Calculated properties

Within r2SCAN meta-GGA, P substituting for O in rhombohedral BaBiO3 (R-3) (1 in 18) is found to have a lattice constant a of 6.242 Å, a lattice constant c of 15.27 Å, a mean distance from the doped site to its 2 nearest neighbours of 2.563 Å and a change in volume per atom of 3.401 %.
A Zr_Hf center in AlB2-type HfB₂ (1-in-8 replacement) was studied in HSE06 hybrid DFT, where its substitution energy equals -0.09 eV.
A Ni_Pt center in Pd₃PtSr₂ (R3̄m) (1-in-4 replacement) was studied in r²SCAN+rVV10, where its density of states within about 0.4 eV of the Fermi level equals 0.448 states/eV per atom.
The (101̄0) face of TaBaSe₃ (P6₃/mmc) (12.3 Å thick film) was studied in r2SCAN meta-GGA, where its density of states within about 0.2 eV of the Fermi level equals 0.282 states/eV per atom.
As measured, Pd (fcc, Fm-3m) has a mean surface energy of 2.1 J/m². The (311) face of face-centered cubic Pd (10.5 Å thick film) was studied in DFT (PBEsol), where its surface energy equals 1.99 J/m².
Within DFT (PBEsol), AgAuPdSn (P3m1) is found to have a volume of 18.0 Å³ per atom.
The (010) face of RbGeF₂Cl (P2₁/m) (12.0 Å thick film) was studied in HSE06 hybrid DFT, where its calculated band gap equals 4.72 eV.
Within r2SCAN meta-GGA, a Ni_Si⁰ center (site 1 of 3) in NiPt₃Ca₂Si₄ (P4̄m2) (supercell size: 30 atoms) is found to have a mean outward shift of the defect site's first shell of neighbours of 0.072 Å and a largest shift of a host atom of 0.165 Å.
Within r2SCAN meta-GGA, the (010) face of Bi₂Au₃Mg₈ (Cmmm) (7.3 Å thick film) is found to have a calculated band gap of 0.00 eV.
Within DFT (PBEsol), CoZnAg₄Ba₄O₄Se₄ (Cmmm) is found to have a volume of 19.1 Å³ per atom.
A C_P center in PtCs₂P₂ (C2/c) (1-in-12 replacement) was studied in PBE0, where its net spin moment of the cell equals 1 μB and its largest spin moment on one atom equals 0.189 μB.
Within r2SCAN meta-GGA, W substituting for Mo in Hf2MoFe3 (R-3m) (1 in 4) (remark: not the ground state; doubtful) is found to have a substitution energy of 0.04 eV.
Ni₅CuHf₂ (Pmm2) was studied in HSE06 hybrid DFT, where its density of states within about 0.4 eV of the Fermi level equals 0.362 states/eV per atom.
Within PBEsol+DMFT, Ni₆PtCo (P4/mmm) is found to have a largest lasting moment of a d shell in the paramagnet of 1.430 μB and a largest instantaneous moment of a d shell of 1.802 μB.
Within mTASK, the (101̄0) face of Ag₂RhMg₃ (P3̄m1) (7.8 Å thick film) (remark: doubtful) is found to have a density of states within about 0.2 eV of the Fermi level of 0.316 states/eV per atom.
The (311) face of fluorite-type Sn₂Pt (Fm3̄m) (7.8 Å thick film) was studied in DFT-LDA, where its work function equals 4.59 eV.
Within optB88-vdW, a Ti_Hf center (6-fold site) in Co₄Hf₃Ge₄ (C2/m) (1-in-9 replacement) (remark: doubtful: it includes the strain energy of another functional's geometry) is found to have a substitution energy of 0.31 eV.
Within r2SCAN meta-GGA, a V_Se⁰ center (4-fold site) in a sheet of YHSe₂ (supercell size: 32 atoms) is found to have a net spin moment of the cell of 0.000 μB and a largest spin moment on one atom of 0.091 μB.
Within r2SCAN meta-GGA, a Li_Cu center in Al₃Cu₂Ni (P4/mmm) (1-in-8 replacement) is found to have a substitution energy of 0.17 eV.
Within r2SCAN meta-GGA, the (100) face of ZnBeS₂ (Pna2₁) (12.4 Å thick film) is found to have an electron affinity of 2.76 eV.
The (100) surface of Ba2ThAg2Se5 (C2/m) (12.7 Å film) was studied in r2SCAN meta-GGA, where its surface energy equals 0.47 J/m².
CoCu₂SiO₅ (C2/m) was studied in AM05+U, where its net magnetic moment equals 0.56 μB per atom.
Se substituting for Te in Sc2MnTeO8 (Cmmm) (1 in 4) was studied in HSE06 hybrid DFT, where its calculated widest gap near the Fermi level equals 2.187 eV, its calculated gap between filled and empty levels equals 2.187 eV, its net spin moment of the cell equals 12 μB and its largest spin moment on one atom equals 2.785 μB.
Within HSE06 hybrid DFT, CoMgNa₂F₆ (R3) is found to have a density of 3.390 g/cm³, a mean distance to the nearest neighbour of 2.050 Å, a lattice constant a of 5.470 Å, a lattice constant c of 13.79 Å and a mean distance from Na to its 3 nearest neighbours of 2.272 Å.
Within DFT-LDA, the (110) face of Al₄AgNi₃ (P4/mmm) (10.2 Å thick film) is found to have a density of states within about 0.2 eV of the Fermi level of 0.378 states/eV per atom.
The (112̄0) face of Cu₂NiBa (R3m) (10.4 Å thick film) was studied in HSE06 hybrid DFT, where its work function equals 2.56 eV.
Within HSE12s, Rh₂MnTeO₈ (P2/m) is found to have a largest spin moment on one atom of 2.972 μB.
Bi substituting for Cd in CdCrF6 (R-3) (1 in 4) was studied in HSE06 hybrid DFT (remark: doubtful), where its calculated widest gap near the Fermi level equals 1.683 eV.
Within SevenNet-l3i5 (machine-learned potential), CuAgCs₂Cl₆ (I4/mmm) is found to have a shear modulus (Hill average) of 6.42 GPa, a Young's modulus (Hill average) of 16.74 GPa, an elastic constant C11 of 29.97 GPa, an elastic constant C12 of 11.77 GPa, an elastic constant C13 of 6.59 GPa and an elastic constant C33 of 21.82 GPa.
Within HSE06 hybrid DFT, the (101̄0) face of Cd₂MgSe₃ (P3̄m1) (6.8 Å thick film) is found to have a mean distance to the nearest neighbour of 2.551 Å, a distance between the film's outermost nuclei of 5.391 Å and a shortest distance between two atoms of 2.537 Å.
Within r2SCAN meta-GGA, FeSeS (P2₁/c) is found to have a hole mass (harmonic mean over directions) of 0.842 m_e.
Within DFT (PBEsol), a neutral N-on-As antisite (site 2 of 2) in GaAl2N2As (P3m1) (48-atom cell, from the pure elements) is found to have a formation energy of -1.64 eV.